Computed values

ordered Mo₁.₅W₀.₅N (No. 25), uniaxially strained by +1% along [001]
functional: r2SCAN+SOC
average DOS within approximately ±0.2 eV of the Fermi level: 0.362 states/eV per atom
strain energy: 1.765 meV/atom
stress along the uniaxial loading direction (positive for tension): 4.679 GPa

AgSrGe₃ (No. 107)
functional: optB88-vdW
average DOS within approximately ±0.2 eV of the Fermi level: 0.285 states/eV per atom

TiAl2 (Cmcm)
functional: DFT (r2SCAN)
average DOS within approximately ±0.2 eV of the Fermi level: 0.676 states/eV per atom

3R-niobium(IV) sulfide (No. 160)
functional: rVV10
average DOS within approximately ±0.2 eV of the Fermi level: 0.995 states/eV per atom
Fermi-surface average of vF: 2.059 10⁵ m/s

LiNiRhSc (No. 216), lattice fixed to that of ScRhNiZn
functional: DFT (r2SCAN)
average DOS within approximately ±0.2 eV of the Fermi level: 0.341 states/eV per atom
Fermi-surface average of vF: 6.842 10⁵ m/s
max. atomic spin moment ms: 0.000 μB

L12 MgPt₃
functional: HISS+SOC
remark: doubtful
average DOS within approximately ±0.2 eV of the Fermi level: 0.605 states/eV per atom
Fermi-surface average of vF: 5.072 10⁵ m/s

CaCo2SiSb (I4mm), +2.4% biaxial strain in the (001) plane, other dimensions held
functional: hybrid DFT (HSE06)
average DOS within approximately ±0.2 eV of the Fermi level: 0.232 states/eV per atom
strain energy: 15.56 meV/atom
average in-plane stress (tensile positive): 5.819 GPa

L12 AgPt₃ (No. 221), uniaxially strained by +1% along [110]
functional: DFT (r2SCAN)
remark: doubtful
average DOS within approximately ±0.2 eV of the Fermi level: 0.884 states/eV per atom

Fe7Ga (Fm-3m)
functional: PBEsol+SOC
average DOS within approximately ±0.2 eV of the Fermi level: 0.961 states/eV per atom
max. atomic spin moment ms: 2.440 μB
magnitude of the largest atomic orbital magnetic moment: 0.082 μB

Hf₂O (No. 58)
functional: DFT (PBEsol)
average DOS within approximately ±0.2 eV of the Fermi level: 0.310 states/eV per atom
Drude ħω_p (rms average over x, y and z): 3.139 eV
direction-averaged ρλ: 23.40 10⁻¹⁶ Ω m²

IrMoVTi (No. 216)
functional: DFT (r2SCAN)
average DOS within approximately ±0.2 eV of the Fermi level: 0.313 states/eV per atom
Fermi-surface average of vF: 3.532 10⁵ m/s
Drude ħω_p (rms average over x, y and z): 2.857 eV
direction-averaged ρλ: 27.97 10⁻¹⁶ Ω m²

Sc₄N₃ (No. 221)
functional: LAK
average DOS within approximately ±0.2 eV of the Fermi level: 0.535 states/eV per atom